Computed values

Task: estimate the LDA result for a 5-layer stack of WSe2 in AbA BaB AcA CaC AcA stacking (sites lettered from the bottom, anions in capitals) (remark: not checked against measurements).
Answer: in-plane lattice constant held at the single-layer value 3.252 Å, potential step ΔV (upper minus lower vacuum) -65.2 mV and P_2D (out of plane, positive upward) -0.577 pC/m

Task: estimate the rev-vdW-DF2 result for a 5-layer stack of MoS2 in AbA BcB CbC BaB AbA stacking (site letters run upward through the stack, cations lowercase and anions uppercase) (remark: not checked against measurements).
Answer: in-plane lattice constant held at the single-layer value 3.163 Å, per-interface interlayer cohesive energy 22.72 meV/Å², potential step ΔV (upper minus lower vacuum) -126.3 mV and P_2D (out of plane, positive upward) -1.118 pC/m

Q: What does optB86b-vdW give for a van der Waals stack of 4 WS$_{2}$ layers ordered AbA, BcB, CaC, AbA from the bottom up (site letters run upward through the stack, cations lowercase and anions uppercase) (remark: not checked against measurements)?
A: The in-plane lattice constant held at the single-layer value is 3.168 Å, the per-interface interlayer cohesive energy is 25.06 meV/Å², the potential step ΔV (upper minus lower vacuum) is -172.9 mV and the P_2D (out of plane, positive upward) is -1.531 pC/m.

Q: What does LDA give for a 4-layer stack of BN in Ab Ca Ab Ba stacking (site letters run upward through the stack, cations lowercase and anions uppercase) (remark: not checked against measurements)?
A: The in-plane lattice constant held at the single-layer value is 2.489 Å, the potential step ΔV (upper minus lower vacuum) is -1.2 mV and the P_2D (out of plane, positive upward) is -0.011 pC/m.

Q: What does LDA give for a stack of MoSe2, WSe2 and WSe2 (bottom to top) in AbA BaB AcA stacking (sites lettered from the bottom, anions in capitals, strained to a common lattice) (remark: not checked against measurements)?
A: The lattice parameter a is 3.250 Å, the potential step ΔV (upper minus lower vacuum) is -20.2 mV and the P_2D (out of plane, positive upward) is -0.179 pC/m.

Q: What does r2SCAN+rVV10 give for a parallel bilayer of MoSe2 sliding from AbA BcB to AbA CaC stacking (under a vertical pressure of 1 GPa, sites lettered from the bottom, anions in capitals) (remark: not checked against measurements)?
A: The in-plane lattice constant held at the single-layer value is 3.302 Å, the electrostatic potential step change (top − bottom, in vacuum) is 124.7 mV, the half the magnitude of the change in 2D out-of-plane polarization on switching is 0.552 pC/m, the interlayer slip barrier is 21.34 meV per unit cell, the activation energy per unit area for layer sliding is 2.260 meV/Å² and the maximum interlayer shear stress is 597 MPa.

Q: What does LDA give for a 3-layer stack of InSe in AbbA BaaB AbbA stacking (sites lettered from the bottom, anions in capitals) (remark: not checked against measurements)?
A: The in-plane lattice constant held at the single-layer value is 3.951 Å, the potential step ΔV (upper minus lower vacuum) is 0.0 mV and the P_2D (out of plane, positive upward) is 0.000 pC/m.

Q: What does r2SCAN+rVV10 give for bilayer α-In$_{2}$Se$_{3}$ with oppositely polarized layers (tetrahedral sides inward) sliding from AcBbA BcCaB into AcBbA CaAbC registry (site letters run upward through the stack, cations lowercase and anions uppercase) (remark: not checked against measurements; a layer's own planes slip at some shifts, so it may keep its form only by symmetry)?
A: The in-plane lattice constant held at the single-layer value is 4.028 Å, the electrostatic potential step change (top − bottom, in vacuum) is 1.4 mV, the half the magnitude of the change in 2D out-of-plane polarization on switching is 0.006 pC/m, the interlayer E$_{bind}$ is 15.08 meV/Å² and the maximum interlayer shear stress is 310 MPa.

Task: estimate the rev-vdW-DF2 result for a stack of MoS2, MoS2 and WS2 (bottom to top) in AbA BcB CbC stacking (sites lettered from the bottom, anions in capitals, strained to a common lattice) (remark: not checked against measurements).
Answer: lattice parameter a 3.166 Å, per-interface interlayer cohesive energy 22.72 meV/Å², potential step ΔV (upper minus lower vacuum) -28.2 mV and P_2D (out of plane, positive upward) -0.250 pC/m